First-principles data

We ran transition-state theory on HSE06-D3(BJ)//r²SCAN+rVV10 on the etch step (*O)SiF3 + Cl(g) → *O• + SiClF3(g) (Cl• breaking the last Si-O back bond, from the Si side; once the site has reacted with 2 HF) on amorphous SiO2 film surface carrying 4.1 fluorine atoms per nm² (1.45 nm² cell, Si site starting with 1.56, 1.57 and 1.57 Å bonds to F and one 1.60 Å bond to O) (remark: this method missed its lab check on barriers; one patch of a glass that a learned potential made; one site of one small amorphous model; semilocal DFT tends to lower or remove radicals' barriers; the products lie above the transition state; the surface is metastable, as it has a lower form; without the halogen atom's spin-orbit coupling) and found that its log10 of the pseudo-first-order rate constant in s⁻¹ per free site, from the gas at 1 Torr and 25 °C is -18.5, its log10 of the pseudo-first-order rate constant in s⁻¹ per free site, from the gas at 1 Torr and 250 °C is -8.9 and its log10 of the pseudo-first-order rate constant in s⁻¹ per free site, from the gas at 1 Torr and 600 °C is -3.7.